Computed values

| Crystal | System | Method | Remark | Result |
|---|---|---|---|---|
| neutral Mn atom interacting with a neutral Pb atom in vacuum | state: lowest found, energy reference: free atoms | scalar-relativistic CCSD(T) | not checked against measurements; lacks spin-orbit coupling, which matters here | interaction energy (1 Å apart) 194.2 eV; interaction energy (1.1 Å apart) 128.9 eV; interaction energy (1.2 Å apart) 86.72 eV; interaction energy (1.3 Å apart) 58.12 eV; interaction energy (1.4 Å apart) 38.75 eV; interaction energy (1.5 Å apart) 25.74 eV |
| neutral Al atom interacting with a neutral Ca atom in vacuum | state: lowest found, energy reference: free atoms | scalar-relativistic Hartree-Fock | not checked against measurements | interaction energy (0.45 Å apart) 860.6 eV; interaction energy (0.5 Å apart) 637.1 eV; interaction energy (0.6 Å apart) 376.6 eV; interaction energy (0.7 Å apart) 243.5 eV; interaction energy (0.8 Å apart) 167.7 eV; interaction energy (0.9 Å apart) 118.9 eV |